DFT results

* (101)-oriented α-cristobalite SiO2 with a single-silanol surface concentration of 4.9 × 10¹⁴ cm⁻², N atom (in C6H15HfN2; bonded to 2 C and Hf; accepting an H bond from O) of the adsorbed product of the step O-Hf(NEtMe)3* → O-Hf(NEtMe)(NMeCHMe)* + HNEtMe (earlier: Hf(NEtMe)4 binds at O-H and loses NEtMe as HNEtMe), coverage = 0.61/nm2: PBEsol ΔSCF on r2SCAN+rVV10 geometries (remark: its lab check passed, but had no case like this; the product may have lower forms) N 1s BE (vs. E_vac of the adsorbate-free surface, one-point calibration to experiment) 403.34 eV
* β-Si3N4 (0001) facet functionalized with NH2 at 6.0/nm² and NH at 6.0/nm², N atom (in F4H3MoN2; bonded to H, N and Mo) of the adsorbed product of the step N-MoF5* + N2H4 → N-MoF4(NHNH2)* + HF (earlier: MoF6 binds at N-H and loses F as HF), coverage = 0.67/nm2: r2SCAN ΔSCF on r2SCAN+rVV10 geometries (remark: its lab check passed, but had no case like this; the product may have lower forms; less sure, as electrons probably drifted into a level that the hole pulls down) N 1s BE (vs. E_vac of the adsorbate-free surface, one-point calibration to experiment) 403.04 eV, ΔBE(N 1s) vs. the substrate peak 2.62 eV, final-state contribution to the N 1s core-level shift relative to the substrate peak 0.00 eV